Computed values

Hf$_{0.5}$Zr$_{0.5}$O$_2$ (polar orthorhombic Pca2₁) doped with Sr on 9.38% of the cation sublattice and charge-balanced by vacancies on 4.69% of O sites (zero stress, single Zr$_{15}$Hf$_{14}$Sr$_3$O$_{61}$ SQS, single domain, axis 1 ∥ long axis, axis 3 ∥ P (fluorite reference)) was studied in GGA-PBEsol (remark: not checked against measurements), where its piezoelectric tensor component d$_{33}$ equals -3.0 pm/V, its piezoelectric tensor component d$_{31}$ equals 0.8 pm/V, its piezoelectric tensor component d$_{32}$ equals -2.6 pm/V, its piezoelectric tensor component d$_{15}$ equals 3.0 pm/V, its piezoelectric tensor component d$_{24}$ equals 9.7 pm/V and its d$_{33}$,f of a substrate-clamped film along the c axis equals -3.63 pm/V.

the ionizing electron–CH$_2$FCHF$_2$ collision in the gas phase that yields the CHF$_2$ cation, a neutral CH$_2$F fragment and 2 free electrons (parent molecule: 1,1,2-trifluoroethane) was studied in PBE0-D3(BJ)//ωB97X-D3(BJ), where its thermochemical onset at 0 K equals 12.60 eV.

An In atom (bonded to 4 O; 3.24 Å from the defect) at interstitial H (charge -1; as H on metal; nearest metals Zn at 1.6 Å, In at 2.1 Å, Zn at 2.1 Å, Ga at 3.0 Å and In at 3.2 Å) in InGaZnO$_4$ in a low-density amorphous state at 4.75 g/cm³ was studied in HSE06 on r2SCAN geometries (remark: such values missed their lab check, which had only other elements; a learned potential made the glass; usually not the lowest form at this charge), where its C_Q (e²qQ/h) of ¹¹⁵In equals -348 MHz.

An O atom (bonded to 2 Ga and 1 Zn at 1.78 to 2.00 Å) in amorphous InGaZnO_x (In/Ga/Zn molar ratio 2/3/1) (quenched structure 1, no defects) was studied in r2SCAN with semicore states (remark: such values missed their lab check; a learned potential made the glass), where its ¹⁷O QCC (C_Q) equals -3.82 MHz.

Within LDA on r2SCAN+rVV10 geometries, a freestanding HfO$_2$ membrane with (001) faces and 6 cation layers, derived from the polar oIII polymorph (Pca2_1) (polar axis c, 1×2 cell, with 2 × (OH⁻ added on the positive face and H⁺ added on the negative face), doped with 1 Ta for Hf and 1 N for O per 52 Å² cell, dopants in the middle layers) (remark: not checked against measurements) is found to have a solution energy (taking up monoclinic TaON and giving off monoclinic HfO2) of 0.558 eV per Ta.

Within r2SCAN on r2SCAN+rVV10 geometries, the reaction Si-O + H2 → Si-H + H-O of one molecule with one Si-O bond in amorphous silicon oxycarbide with 9% C and no H (modelled as Si42C10O64) (at one 1.61 Å bond picked as typical, with the attacked Si bonded to 4 O, and the leaving O to 2 Si at an angle of 121° to the bond) (remark: barely checked against measurements; the glass is a bond-switching model; probably about 0.2 eV too low, to judge by coupled cluster on molecules; the attacked bond doesn't fully break) is found to have an energy of the transition state with respect to the separated reactants (free molecule and glass) of 2.31 eV and a transition-state energy above the molecule's lowest state beside the bond of 2.35 eV.

gaseous GeCl(NH2) (name: amidochlorogermanium) was studied in ωB97M-V//ωB97X-D3(BJ) (remark: not checked against measurements), where its vertical ionisation energy (VIE) equals 9.96 eV, its adiabatic IP equals 9.52 eV, its EA (vertical) equals 0.03 eV, its AEA equals 0.50 eV and its anion VDE equals 1.28 eV.

monoclinic HfO$_2$, space group P21/c, doped with yttrium (18.8% of cation sites) and containing 4.69% compensating oxygen vacancies (zero stress, one Hf$_{26}$Y$_6$O$_{61}$ special quasirandom structure (SQS)) was studied in HSE (remark: not checked against measurements), where its smallest pseudocubic lattice constant equals 5.198 Å, its intermediate edge length of the pseudocubic cell equals 5.205 Å and its longest pseudocubic lattice constant equals 5.338 Å.

Within HSE06 on r2SCAN+rVV10 geometries, Y_Hf–V_O pair at the 180° (100) DW in polar o-phase HfO$_2$ (Pca2_1) (with the tetragonal pattern reversed and the polar layers in register, charge +1, defect at (0, 0, 0) and (0.25, -0.25, 0.25) of the non-polar parent's cell, 3-fold O site, one defect per 51 Å² of wall, wall moving with oxygen crossing the cation plane) (remark: not checked against measurements) is found to have a total barrier to moving the same area of domain wall with no defect present of 0.097 eV.

the gas-phase EI fragmentation pathway RuCl2(OH) + e⁻ → [RuCl2]⁺ + OH + 2e⁻ was studied in B2GP-PLYP-D3(BJ)//ωB97X-D3(BJ) (remark: not checked against measurements; a ground state's spin is unsure), where its thermochemical onset at 0 K equals 12.11 eV.

an O vacancy with two H inside, in amorphous InGaZnO (cation ratio In:Ga:Zn = 2:1:2) was studied in r²SCAN (remark: a learned potential made the glass; not checked against measurements; the RPA puts such levels lower in energy), where its standard deviation over sites of the Fermi level at which charge states +2 and 0 have equal formation energy equals 0.12 eV and its site-to-site standard deviation of the +2/0 thermodynamic transition level, allowing any energy-lowering hop in each charge state equals 0.13 eV.

the surface reaction HI* + Cl* → HCl* + I* on the W(110) surface was studied in rev-vdW-DF2 (remark: this method missed its lab check), where its activation energy E$_a$ (reference: reactants adsorbed separately) equals 0.21 eV.